Hf3VNi4 (P4/mmm) / N12 / calculated band gap 0.0 eV
C₃I₃N₃ (No. 167), at 3 gigapascals / TASK / calculated band gap 3.0 eV
Ag₃RbI₆ (No. 65) / WC / calculated band gap 0.0 eV
K2TeF2Cl4 (I4/mmm) / DD-RSH-CAM / calculated band gap 5.0 eV
Ge₂BiSe₃ (No. 12) / HSE06 / calculated band gap 0.7 eV
PdCoCu4 (Pmmm) / PBEsol+DMFT / calculated band gap 0.0 eV
TaMoS2Se2, sheet, +1% uniaxial strain along a shortest lattice vector / BEEF-vdW / calculated band gap 0.0 eV
ordered Ge₆.₅Si₀.₅C (No. 8), under uniaxial strain of -2% in the [001] direction / AM05 / calculated band gap 0.0 eV
zeta-Fe₂N / SCAN / calculated band gap 0.0 eV
NbCs₂O₃F (No. 107) / HSE06 / calculated band gap 2.9 eV
Ba₂Ca₂PBiS (No. 107) / HSE03 / calculated band gap 0.8 eV
Cu₂MgSiSSe₃ (No. 8), ordered Cm structure with 67% unlike-atom pairs / HSE06 / calculated band gap 2.2 eV
Co2Se3 (P21/m), -0.5% uniaxial strain along [001] / PBEsol / calculated band gap 0.0 eV
Sn₃Si₂GeN₈ (No. 8), at 10 gigapascals / HSE06 / calculated band gap 2.7 eV
BiMgRbCl₆ (No. 149), at 3 gigapascals / HSE06 / calculated band gap 5.0 eV
Chevrel-phase Mo₃Te₄, under uniaxial strain of +1% in the [0001] direction / HISS / calculated band gap 0.0 eV; vs measured: unstrained Mo3Te4 (hR15, R-3): band gap 0 eV (a metal, no gap)
crystalline borazine (BNH₂), at 1.5 gigapascals / HISS / calculated band gap 6.7 eV
A15 AuNb₃, -3.6% (001) biaxial strain / HSE06 / calculated band gap 0.0 eV; vs measured: unstrained AuNb3 (A15, Pm-3n): band gap 0 eV (a metal, no gap)
ZnCd₂Mg₃Te₆ (No. 115), +1.5% [001] uniaxial strain, lateral dimensions fixed / PBEsol+D3 / calculated band gap 1.4 eV
Al₂MgSe₄ (No. 40) / HSE06 / calculated band gap 2.6 eV
Al₅GaInN₇ (No. 160) / HSE06 / calculated band gap 2.6 eV
GaAlZn₂Ag₂Se₆ (No. 1) / optB88-vdW / calculated band gap 0.2 eV
AgCuCo (No. 107), at 8 gigapascals / N12 / calculated band gap 0.0 eV
AuAgCl6 (P312), at 0.5 GPa / HSE06 / calculated band gap 1.2 eV